DFT-HSE06 predicts that BaSrZn2SiSn (P3m1, trigonal) has a near-Fermi-level density of states (DOS, window half-width ≈ 0.2 eV) of 0.194 states/eV per atom.
DFT-PBEsol gives Fe2Sr2OS2Cl2 (I4/mmm, tetragonal) a near-Fermi-level density of states (DOS, window half-width ≈ 0.2 eV) of 0.425 states/eV per atom, a spin polarization ratio near the Fermi energy of -62.29 % and a largest local magnetic moment (spin contribution) of 3.347 μ_B.
DFT-PBEsol gives copper disulphide (Pnnm, orthorhombic) a near-Fermi-level density of states (DOS, window half-width ≈ 0.2 eV) of 0.417 states/eV per atom, an unscreened plasma energy averaged over polarisation directions of 5.045 eV and a product of resistivity and electron mean free path, averaged over directions of 11.98 10⁻¹⁶ Ω m².
DFT (LDA) gives Pt2TiLaGe2 (P-3m1, trigonal) (at the lattice parameters of LaScPt2Ge2) a near-Fermi-level density of states (DOS, window half-width ≈ 0.2 eV) of 0.676 states/eV per atom.
v2-sregTM gives A15 Nb3Sn (Pm-3n) (-1% uniaxial strain along [111]) a near-Fermi-level density of states (DOS, window half-width ≈ 0.2 eV) of 1.439 states/eV per atom.
DFT-HSE06 predicts that CSi3 (Pmmn, orthorhombic) has a near-Fermi-level density of states (DOS, window half-width ≈ 0.2 eV) of 0.022 states/eV per atom.
DFT-r2SCAN predicts that ZnCuIrBa (R3m, rhombohedral) has a near-Fermi-level density of states (DOS, window half-width ≈ 0.2 eV) of 0.470 states/eV per atom, a mean Fermi velocity ⟨v_F⟩ of 4.756 10⁵ m/s, a polycrystalline shear modulus in the Voigt-Reuss-Hill approximation of 24.96 GPa, an aggregate Young's modulus Y (VRH) of 66.90 GPa, a C11 of 150.3 GPa and a C12 of 75.65 GPa.
DFT (LDA) predicts that ZnNiAs (P4/nmm, tetragonal) has a near-Fermi-level density of states (DOS, window half-width ≈ 0.2 eV) of 0.431 states/eV per atom.
DFT-HSE06 predicts that Sn2SrSb2 (R-3m, rhombohedral) (at the lattice parameters of SrAl2Sb2) has a near-Fermi-level density of states (DOS, window half-width ≈ 0.2 eV) of 0.254 states/eV per atom.
DFT (LDA) predicts that HfTiSSe3 (P3m1, trigonal) (at 1 gigapascals) has a near-Fermi-level density of states (DOS, window half-width ≈ 0.2 eV) of 0.187 states/eV per atom.
HSE12s gives Co4HfNbSi4 (Cmmm) (+2.4% uniaxial strain along [100], other dimensions held) a near-Fermi-level density of states (DOS, window half-width ≈ 0.2 eV) of 0.311 states/eV per atom, an elastic strain energy of 9.460 meV per atom and a uniaxial stress (tension positive) of 9.614 GPa.
r2SCAN+SOC predicts that Ni2PtTi (P4/mmm, tetragonal) has a near-Fermi-level density of states (DOS, window half-width ≈ 0.2 eV) of 0.291 states/eV per atom.
HISS gives HfNi2Si2 (I4/mmm) (on the lattice of TiNi2Si2) a near-Fermi-level density of states (DOS, window half-width ≈ 0.2 eV) of 0.351 states/eV per atom.
HISS gives Mn3Cu (Pm-3m) (on the lattice of Mn3Pt) a near-Fermi-level density of states (DOS, window half-width ≈ 0.2 eV) of 0.187 states/eV per atom, a spin polarization ratio near the Fermi energy of 12.87 % and a largest local magnetic moment (spin contribution) of 4.005 μ_B.
DFT (LDA) predicts that Cu3AsSe3S (R3m) has a near-Fermi-level density of states (DOS, window half-width ≈ 0.2 eV) of 0.377 states/eV per atom.
DFT (LDA) gives zirconium monophosphide (R3m, rhombohedral) a near-Fermi-level density of states (DOS, window half-width ≈ 0.2 eV) of 0.245 states/eV per atom, a mean Fermi velocity ⟨v_F⟩ of 3.544 10⁵ m/s, an unscreened plasma energy averaged over polarisation directions of 2.040 eV, an ab-plane unscreened plasma frequency of 2.266 eV, an intraband plasma frequency ω_p (E ∥ c) of 1.488 eV and a product of resistivity and electron mean free path, averaged over directions of 44.02 10⁻¹⁶ Ω m².